A Hf atom (bonded to 6 O at 2.03 to 2.36 Å; 3.1 Å from the defect's centre; 0.5 Å into the amorphous HfO2 from the interface) at an O vacancy with added N (charge +4; spin moment 1 μB; 0.3 Å into the amorphous In2O3 from the interface) in a stack of a-HfO₂-coated a-In₂O₃ was studied in PBEsol ΔSCF on HSE06 geometries (remark: atoms' shifts narrowly missed their lab check; one small model of the interface; includes a wider rearrangement of the stack; atoms move off their sites; the frozen core made Hf's shifts 21% too large in test molecules), where its initial-state Hf 4f CLS vs. the mean line of the defect-free a-HfO₂ interior equals 0.57 eV and its core-hole screening part of the hafnium 4f XPS peak shift from the mean position inside the defect-free amorphous HfO₂ layer equals -0.10 eV.